First-principles data

| Crystal | Symmetry | Functional | Result |
|---|---|---|---|
| La₆CoSn₂ | Amm2, no. 38 | r²SCAN | calculated electronic band gap 0.0 eV |
| RbAg₂PO₄ | I4̄2m, no. 121 | r²SCAN | shear modulus of elasticity 24 GPa; elastic modulus (E) 64 GPa |
| CaMg₂As₂ | P3̄m1, no. 164 | HSE | calculated minimum direct band gap 2.46 eV |
| Mg₄SiS₆ | Cc, no. 9 | r²SCAN | net magnetic moment μ 0.0 Bohr magnetons per atom |